cubic AlTiAu2 (Fm-3m), (001)-oriented single crystal, current direction [110], completely diffuse boundary scattering at the surfaces
functional: RPBE + a Boltzmann size-effect model
remark: not checked against measurements; its bulk resistivity comes from a calculation that missed its lab check; the lattice has imaginary phonons at 295 K in one or more functionals
line resistivity at 295 K (5 nm CD, aspect ratio 1): 77.4 μΩ·cm
line resistivity at 295 K (10 nm CD, aspect ratio 1): 63.4 μΩ·cm
line resistivity at 295 K (20 nm CD, aspect ratio 1): 57.1 μΩ·cm

tetragonal TaAl3 (I4/mmm), Ta self-interstitial, Al3Ti-type structure
functional: DFT-PBEsol
remark: the same calculation in r2SCAN missed its lab check on diffusion in compounds; its lowest form is Ta on Al's site plus Al interstitial
activated-state energy for defect transport in the c direction, measured from the unreconstructed structure: 0.73 eV

ScBr3 adsorbed on Sc/Si-terminated ScSi(010) (axes c < a < b)
functional: detailed balance with unit sticking on RPBE//rev-vdW-DF2
remark: the same calculation in rev-vdW-DF2 missed its lab check on binding energies; the program warned about an electronic state
base-10 logarithm of the desorption rate constant in s⁻¹ at 200 °C: -11.7
base-10 logarithm of the desorption rate constant in s⁻¹ at 300 °C: -6.6
base-10 logarithm of the desorption rate constant in s⁻¹ at 400 °C: -3.1

gas-phase fragmentation of the rearranged NiOI⁺ cation to NiO⁺ and atomic iodine
functional: ωB97M-V//ωB97X-D3(BJ)
remark: not checked against measurements; spin-contaminated; lacks the spin-orbit correction
dissociation energy at 0 K: 2.29 eV

gas-phase reaction Fe(acnac)2 → Fe(acnac) + acnac, acnac: 4-methylamino-3-penten-2-onato
functional: a collision-limit estimate on r²SCAN-D4//PBE0-D3(BJ)
remark: not checked against measurements; a ground state's spin is unsure
log10 of an upper bound on the high-pressure rate constant in s⁻¹ at 200 °C: -30.4
log10 of an upper bound on the high-pressure rate constant in s⁻¹ at 300 °C: -21.5
log10 of an upper bound on the high-pressure rate constant in s⁻¹ at 400 °C: -15.3

cubic Mo (Im-3m), Ti substituting for Mo at the unstable stacking fault for 1/2[11-1] slip on (112)
functional: DFT-r2SCAN
Bader charge of Ti at the site nearest the fault plane: 1.15 e
distance between titanium and its closest atom, for Ti on the site nearest the fault plane: 2.728 Å
net atomic charge of Ti from Bader analysis, far from the fault: 1.20 e
d_NN(Ti) far from the fault: 2.741 Å
relaxation volume Ω_rel in the bulk-like region distant from the fault: -0.2 Å3

pristine RuAl(110), surface Ru atom (bonded to H, 6 Al and 4 Ru, and to C of the adsorbate; 0.1 Å above the adsorbate-free surface's top heavy atom; one of 2 alike) beside reacted InMe3 (split into CH3In (on Al and Ru) and 2 × CH3 (on Al and Ru)), surface coverage 1.00 nm⁻²
functional: r²SCAN+rVV10
remark: other products may be lower
bond length d(Ru-H): 2.05 Å
shortest Ru–Al bond: 2.55 Å
distance from Ru to its farthest bonded Al neighbor: 2.63 Å
smallest bonded Ru–Ru distance: 2.93 Å
Ru-Ru bond length (max): 3.02 Å
Ru–C(ads) bond length: 2.31 Å

a-SiO2 with a surface OH coverage of 4.1 per nm², reaction O-H* + Ru(dmbd)(CO)3 → O-Ru(CO)3(dmbd·H)* (Ru(dmbd)(CO)3 = tricarbonyl(2,3-dimethylbutadiene)ruthenium) at a full inhibitor layer of bis(dimethylamino)dimethylsilane (bound by SiMe2(NMe2)2 + H* → SiC4H12N* + C2H7N; 2.1 per nm²), less one molecule per cell,, simulation cell cross-section 1.45 nm²
functional: optB88-vdW//r²SCAN+rVV10
remark: not checked against measurements; one patch of a glass that a learned potential made; the reference layer relaxed to a lower form; the slab has a lower form
saddle-point energy relative to the isolated reactants: 1.21 eV
activation barrier relative to the adsorbed state: 2.12 eV
ΔE, separated reactants → adsorbed products: -0.56 eV

gas-phase reaction Al(C2H5)2(dmap) → Al(CH3N(CH2)CH2CH(CH3)O)(C2H5) + C2H6, dmap: 1-dimethylamino-2-propoxide
functional: PBE0-D3(BJ)
remark: the same calculation in ωB97M-V missed its lab check on main-group barriers
activation enthalpy ΔH‡ at 298 K, one step: 213.1 kJ/mol
entropy of activation at 298 K and 1 bar for a single step: -3 J/(mol K)

amorphous InZnO_x (In/Zn = 2/1), O atom (bonded to 3 In and 1 Zn at 1.94 to 2.14 Å), quenched structure 2, no defects
functional: r²SCAN with semicore states
remark: such values missed their lab check; a learned potential made the glass
oxygen-17 quadrupolar coupling C_Q: -1.14 MHz

a-In–Ga–Zn–O with cation ratio In:Ga:Zn = 3:1:1, O vacancy (charge +1; the missing O was bonded to 3 In; nearest metals In at 2.1 Å, In at 2.1 Å, In at 2.1 Å, Ga at 3.5 Å and In at 3.8 Å)
functional: LAK on r²SCAN geometries
remark: not checked against measurements; a learned potential made the glass; this form is never the stable one in HSE06
rms width of the whole ESR spectrum from In, Ga and H hyperfine coupling: 144.2 mT
rms EPR linewidth ΔB_rms (whole pattern, In, Ga and H hyperfine structure, top-contributing nucleus left out): 82.9 mT
spin participation number divided by the number of atoms in the cell (N ≈ 170): 0.074

W/o-Hf0.5Zr0.5O2/W stack in short circuit ((001)-oriented Pca2_1 film, (110)-oriented metal), 8 cation planes thick, ordered alloy, bcc W strained to fit the film, abrupt single-domain model, polarization counted from cubic fluorite, with 1/2 O removed for each outermost cation at its top interface, polarized toward the top interface
functional: r²SCAN+rVV10
remark: not checked against measurements
electric field in the film perpendicular to the interfaces (positive in the polarisation direction): -2.6 MV/cm

the aqueous cleavage of the Hf-O bond of Hf(OH)3-OHf(OH)3 (a cluster model of HfO2) by HF2⁻ with NH4⁺, 3 further explicit waters, etchant at 1 mol/L, its parts already together, a path on which the metal first binds the new group
functional: PBE0-D3(BJ)/SMD//B3LYP-D4
remark: this method missed its lab check; the metal has fewer neighbors than in many solids, so may react far more easily than its film; the metal may hold too few waters; ωB97M-V's barriers on metals are below measured ones; forms with a further bridge, which can be much lower, were left out
ΔG‡ at 25 °C (maximum rise in G from the reactants or any prior on- or off-path minimum): 73.3 kJ/mol
base-10 logarithm of the per-bond Eyring rate in s⁻¹ at 25 °C and a pre-associated etchant concentration of 1 mol L⁻¹: 0.0

surface formed when 6.8 F atoms per nm² are added to clean Si(100) with p(2×2) dimer buckling, recoil ejection of SiF from the surface, whole SiF group kicked along the outward surface normal, 3 Si–Si bonds to the surface, group's Si atom 1.51 Å below the topmost atom, 1.18 nm² cell, 0 K
functional: DFT-r2SCAN
remark: this method missed its lab check on differences between elements' cohesive energies
frozen-geometry removal energy E_rem of neutral SiF: 6.28 eV

a-In–Ga–Zn–O with cation ratio In:Ga:Zn = 5:1:3, O atom (bonded to 2 In and 1 Zn; 3.05 Å from the defect) at interstitial H (charge -1; as a hydroxyl; nearest metals Zn at 2.6 Å, In at 2.8 Å, In at 2.9 Å, In at 3.1 Å and In at 3.1 Å)
functional: DFT-r2SCAN
remark: such values missed their lab check; a learned potential made the glass; metals trap two of the electrons, and in HSE06 such forms are almost never as stable as charge +1; includes a lasting rearrangement of the glass
oxygen-17 quadrupolar coupling C_Q: 4.74 MHz
quadrupolar asymmetry: 0.48

gaseous Rh(NH2)3, name: triamidorhodium
functional: binary-encounter-Bethe (BEB) theory on Hartree-Fock orbitals with an ωB97M-V threshold
remark: not checked against measurements; Hartree-Fock's electronic state may differ from DFT's
⟨σ_ion v⟩ for Maxwellian electrons at kT_e = 2 eV: 8.2e-16 m³/s
⟨σ_ion v⟩ for Maxwellian electrons at kT_e = 3 eV: 4.7e-15 m³/s
⟨σ_ion v⟩ for Maxwellian electrons at kT_e = 5 eV: 2.4e-14 m³/s
⟨σ_ion v⟩ for Maxwellian electrons at kT_e = 10 eV: 1.1e-13 m³/s

B31 NiSi, interstitial O, at the energy minimum of the migration path
functional: DFT-PBEsol
remark: a rival form or path lies close; not checked against measurements
lowest principal elastic dipole moment (positive sign: defect expands the lattice): 9.5 eV
middle principal value of the elastic dipole tensor P_ij (positive = expands the crystal): 11.5 eV
elastic dipole tensor, max. principal value (> 0 for expansion): 16.4 eV

a free-standing (211) film of 5 cation layers cut from antipolar orthorhombic (Pbca) HfO2, indexed on a 10.0 × 5.2 × 5.0 Å cell, bare
functional: PBEsol on r²SCAN+rVV10 geometries
remark: not checked against measurements
surface energy σ (mean of both faces): 1.3 J m-2
excess energy over the monoclinic bulk crystal (space group P21/c): 404.7 meV per cation
relative energy of the parent bulk polymorph, referenced to bulk monoclinic P21/c: 42.3 meV per cation
vacuum-level difference ΔE_vac between the two sides (absolute value): 0.00 eV

low-density amorphous InGaZnO4 (4.75 g/cm³), In atom (bonded to 5 O at 2.05 to 2.20 Å), quenched structure 5, no defects
functional: r²SCAN with semicore states
remark: such values missed their lab check, which had only other elements; a learned potential made the glass
¹¹⁵In nuclear quadrupole coupling constant (C_Q): 244 MHz

H atom transfer from adsorbed CH2OH to the Si-terminated TaSi2(10-12) surface, leaving HCHO*
functional: rev-vdW-DF2
remark: not checked against measurements; the surface itself rearranges
reaction energy with each species adsorbed separately: -0.61 eV

reaction BC* → B* + C* on Si-terminated PtSi(011) (axes b < a < c)
functional: rev-vdW-DF2
remark: the surface itself rearranges; a much lower path may exist
B-C bond length in the transition state (breaking bond): 2.32 Å
ν_imag of the transition state (magnitude, slab frozen): 83 cm⁻¹
q_ads(TS), net Bader charge: -1.78 e
ZPVE correction to the forward barrier height: -0.05 eV

intermediate in the aqueous cleavage of the Si-F bond of Si(SiH3)3-F (a cluster model of silicon after a halogen's etch) by water (helped by F⁻), 3 further explicit waters, etchant at 1 mol/L, associative path; at this point: adduct
functional: ωB97M-V/SMD//B3LYP-D4
Si–F(leaving group) Wiberg bond index: 0.36
IAO charge on the central Si atom: 0.59 e
q_IAO(leaving F): -0.69 e
Wiberg index of the Si–O bond just formed: 0.44

Ru_W in the outermost atomic layer of W(100)
functional: rev-vdW-DF2
remark: this method missed its lab check on pure metals
Ru_W defect formation energy with chemical potentials from solid Ru and solid W: -0.62 eV
impurity segregation energy, E(this site) − E(same site type 4.6 Å deep): -1.18 eV

a-In–Ga–Zn–O with cation ratio In:Ga:Zn = 1:2:1, O atom (bonded to 1 In and 2 Ga; 1.43 Å from the defect) at an O vacancy holding two H (charge +2; as one H on metal and a hydroxyl; the missing O was bonded to 1 Ga and 3 Zn; nearest metals Zn at 1.8 Å, Zn at 1.9 Å, Zn at 2.1 Å, Ga at 2.4 Å and In at 3.4 Å)
functional: DFT-r2SCAN
remark: such values missed their lab check; a learned potential made the glass
oxygen-17 quadrupolar coupling C_Q: 4.48 MHz
quadrupolar asymmetry: 0.38

cubic Laves phase LaAl2, after r2SCAN structural relaxation
functional: DFT-PBEsol
⟨v_F⟩: 4.31 ×10⁵ m/s

shorted FeCAP made of (001)-oriented Pca21 Hf0.5Zr0.5O2 and (0001)-oriented, titanium-terminated TiB2 electrodes, 8 cation planes thick, ordered alloy, AlB2-type TiB2 strained to fit the film, abrupt single-domain model, polarization counted from cubic fluorite, planes counted from the interface that the polarization points away from
functional: r²SCAN+rVV10
remark: not checked against measurements
avg. cation Bader charge, cation plane no. 7: 2.62 e
avg. cation Bader charge, cation plane no. 8: 1.89 e

c-BAs, interstitial Mg
functional: r²SCAN with HSE06 band edges
remark: a lower state may be missing; a further charge may be stable
most positive stable charge state: 2 e
lowest stable charge state q: 0.00 e

diamond-cubic Ge, interstitial F
functional: DD-RSH-CAM
remark: a charge may not be stable; a lower state may be missing; a further charge may be stable; this method missed its lab check
most positive stable charge state: 1 e
lowest stable charge state q: -1 e

zinc blende AlP, Mg replacing Al, charge state -1, free-carrier scattering neglected, defect concentration 1 × 10²⁰ cm⁻³
functional: r²SCAN + T-matrix and Boltzmann transport
remark: this method missed its lab check on dopants that give free carriers
κ_lat at room temperature with the defects modeled as pure mass disorder: 105 W m-1 K-1

Si-terminated CoSi2(111) with one Co atom 3.8 Å below the surface replaced by Ru
functional: rev-vdW-DF2
remark: a whole plane shifted sideways, so it may depend on the slab's size
height of Ru relative to the top atomic plane of the clean surface: -3.47 Å
off-site displacement of Ru: 0.31 Å
distance from the ruthenium atom to its nearest silicon neighbor: 2.34 Å
partial charge on Ru from Bader analysis: -1.40 e
maximum atomic displacement d_max in the host: 0.51 Å

rhombohedral GeTe, Co replacing Ge, growth conditions chosen to minimise the dopant's formation energy, chemical potentials of -0.57 eV (Co) and -0.06 eV (Ge) referenced to the elements
functional: r²SCAN+rVV10 with HSE06 band edges
remark: not checked against measurements
E_form at the VBM (q = +1): 1.91 eV
E_form at the VBM (q = 0): 1.19 eV
E_form at the VBM (q = -1): 1.25 eV
E_form at the VBM (q = -2): 1.98 eV
E_form at the VBM (q = -3): 2.46 eV
ΔH_f (E_F = E_VBM + E_g/2): 0.89 eV

rock salt ZnO with Cd on 33.3% of the cation sites, stress-free, one quasi-random Zn32Cd16O48 cell
functional: DFT (LDA)
remark: the same calculation in HSE06 missed its lab check
theoretical energy band gap (counting any defect levels): 0.3 eV